DFT results

| Compound | Space group | Case | Functional | Remark | Result |
|---|---|---|---|---|---|
| monoclinic Mn5Si2 | C2/m | - | DFT-r2SCAN | doubtful | net spin moment 0.3 μB per atom |
| rock-salt VN | Fm-3m | - | PBEsol+DMFT | - | highest long-lived on-site d-electron moment in the paramagnetic (PM) phase 0.406 Bohr magnetons; maximum equal-time d-shell moment 1.774 Bohr magnetons; m*/m_band 1.550 |
| monoclinic MnIrZn4 | C2/m | - | PET-OMat-S (machine-learned potential) | - | heat of formation -0.1 eV atom⁻¹ |
| TiPt2S3Se3 | R3 | on the lattice of TiSn2S3Se3 | B1WC | - | computed bandgap energy 1.7 eV |
| tetragonal CrZn3 | I4/mmm | spins alternating (110) planes | DFT-HSE06 | - | density of electronic states g(E) within roughly 0.4 eV on either side of the Fermi level 0.330 states/eV per atom; maximum site-projected spin moment 3.728 Bohr magnetons |
| cubic Co7Ni | Fm-3m | - | SevenNet-0 (machine-learned potential) | without LO-TO splitting | ω_max(Γ) 255 cm^-1 |
| tetragonal Ba2HfO4 | I4/mmm | +1% biaxial strain in the (110) plane, other dimensions held | HSE06@PBE | - | computed minimum direct band gap 5.182 eV |
| hexagonal Pt2Si3 | P63/mmc | +1% uniaxial strain along [11-20] | AM05 | - | density of electronic states g(E) within roughly 0.2 eV on either side of the Fermi level 0.293 states/eV per atom |
| tetragonal AuNi2In2 | I4mm | - | PET-OMat-S (machine-learned potential) | - | C11 93.74 GPa; C12 77.18 GPa; C13 68.95 GPa; C33 107.5 GPa; C44 -21.79 GPa |
| Ag2ZnGeTe4 | I-42m | - | DFT (LDA) | - | density of electronic states g(E) within roughly 0.2 eV on either side of the Fermi level 0.144 states/eV per atom |
| trigonal Hf4MoS8Te2 | P3m1 | - | rVV10 | - | heat of formation -1.3 eV atom⁻¹ |
| hexagonal YNi2Pb | P63/mmc | on the lattice of YNi2Ga | DFT-r2SCAN | - | average nearest-neighbor distance 2.577 angstrom; mean bond length between the Pb site and its 6 nearest neighbours 2.521 angstrom |